ordered Mg0.5Hg0.5S in P3m1, No. 156 by GGA-PBEsol -> CBM effective mass 0.11 mₑ
C4H5F2NO2 in P21/c, No. 14, under 3 GPa pressure by HSE06+D3(BJ) -> CBM effective mass 2.68 mₑ
S2As2O9 in P21/c by r²SCAN+D3(BJ) -> CBM effective mass 1.46 mₑ
AlH3 in R-3c, at 20 GPa by vdW-DF-C09 -> CBM effective mass 0.35 mₑ
BiInRb2I6 in R3, No. 146 by TASK -> CBM effective mass 0.33 mₑ
Zn2Mg4Se5Te in P3m1, No. 156 by GGA-PBEsol -> CBM effective mass 0.15 mₑ
ordered Mg0.5Zn0.5MoO4 in P2, No. 3, [010]–[001] shear strain: +1.5% by GGA-PBEsol -> CBM effective mass 1.41 mₑ
C6Al2Cl10N2Se4 in P-1, No. 2 by r²SCAN+rVV10 (remark: doubtful) -> CBM effective mass 2.00 mₑ
ordered Mg0.8Zn0.2Se0.2Te0.8 in Cm, No. 8, (001) in-plane biaxial strain of +2.25% by r2SCAN meta-GGA -> CBM effective mass 0.19 mₑ
CN6O in Pnma, No. 62, (001) in-plane biaxial strain of +0.75% by rev-vdW-DF2 (remark: doubtful) -> CBM effective mass 3.22 mₑ
CO2 in P42/mnm, at 0.5 GPa by GLLB-SC -> CBM effective mass 0.78 mₑ
Al2GeSe in I-42d, -0.8% biaxial strain in the (001) plane by r2SCAN meta-GGA -> CBM effective mass 0.33 mₑ
C46H26Br6N8O12 in P-1, No. 2 by SOGGA (remark: doubtful) -> CBM effective mass 7.28 mₑ
C7H4I2Se in P21/m, No. 11, cell parameters taken from C7H4Br2Se by HSE06+D3(BJ) -> CBM effective mass 1.54 mₑ
LaY3Ge2Mo2O16 in C2, +3% biaxial strain in the (010) plane by TASK (remark: doubtful) -> CBM effective mass 3.25 mₑ
γ-PbGe4O9, uniaxial [100] strain of +1.2% by r2SCAN meta-GGA (remark: doubtful) -> CBM effective mass 2.17 mₑ
Pt3Ti2ZrSi3 in P3m1, No. 156, (0001) in-plane biaxial strain of -2% by r2SCAN meta-GGA -> CBM effective mass 0.50 mₑ
In2Si2O7 in P21/m, No. 11, uniaxial [100] strain of +1.5% by GGA-PBEsol -> CBM effective mass 0.32 mₑ
Bi2Si3O9 in P63/m, No. 176, +1.5% (10-10) biaxial strain, out-of-plane dimension fixed by GGA-PBEsol -> CBM effective mass 0.79 mₑ
half-Heusler NiTiGe in F-43m, No. 216 by HSEsol -> CBM effective mass 0.63 mₑ
Cu3VSe2Te2 in R3m by GGA-PBEsol -> CBM effective mass 1.47 mₑ
KPH in P1, No. 1 by BEEF-vdW -> CBM effective mass 0.54 mₑ
tetragonal perovskite NbKO3 by HSE06 hybrid DFT (remark: doubtful: the cells may differ in a second way, such as a distortion that only some of them made, so their differences needn't come from the stated change) -> CBM effective mass 0.43 mₑ
B-type Y2O3, (010) in-plane biaxial strain of +1.5% by GGA-PBEsol -> CBM effective mass 1.03 mₑ